## SiC(110) (F$\bar{4}$3m) deposited on AlP(110)
r2SCAN+rVV10 results
work of separation: 2.46 J/m²
shortest distance across: 1.91 Å
interface dipole: 0.31 eV

## Pnnm CuSe2(010) on F-43m ZnS(100)
r2SCAN+rVV10 results
remark: this method failed a lab check: work of separation
work of separation: 0.41 J/m²

## CuPd(110) on KCl(110) (rock salt structure)
r2SCAN+rVV10 results
remark: this method failed a lab check: a work of adhesion's change between two substrates
work of separation: 0.57 J/m²
work of adhesion (at most twice the metal's surface energy): 0.57 J/m²
contact angle: 135 degrees

## I4/mmm HfH2(101) on Fd-3m YIr2(100)
r2SCAN+rVV10 results
work of separation: 3.10 J/m²
shortest distance across: 1.73 Å
contact potential: -0.89 eV

## TaN(10$\bar{1}$1) (P$\bar{6}$2m) deposited on Sc$_2$S$_3$(001)
r2SCAN+rVV10 results
remark: this method failed a lab check: work of separation
work of separation: 1.34 J/m²

## SiTe$_2$(01$\bar{1}$1) deposited on cubic SrZrO$_3$(100)
r2SCAN+rVV10 results
remark: this method failed a lab check: work of separation
work of separation: 0.45 J/m²

## GaP(110) deposited on Ge(110)
r2SCAN+rVV10 results
work of separation: 2.23 J/m²
shortest distance across: 2.37 Å
interface dipole: 0.01 eV

## LaRh$_2$(100) deposited on Cr$_3$C$_2$(001)
r2SCAN+rVV10 results
work of separation: 3.70 J/m²
shortest distance across: 2.13 Å
contact potential: -0.80 eV

## P-62m Pd2Si(10-10) on Fm-3m ZrO2(111)
r2SCAN+rVV10 results
remark: this method failed a lab check: work of separation
work of separation: 1.36 J/m²

## Zr$_3$Si(100) deposited on RbLaO$_2$(10$\bar{1}$4)
r2SCAN+rVV10 results
remark: this method failed a lab check: work of separation
work of separation: 1.47 J/m²

## MnAl(001) deposited on LaRh(010)
r2SCAN+rVV10 results
work of separation: 2.93 J/m²
shortest distance across: 2.48 Å
contact potential: 1.37 eV

## SrMg(100) deposited on MnIr(110)
r2SCAN+rVV10 results
work of separation: 2.84 J/m²
shortest distance across: 2.59 Å
contact potential: -1.48 eV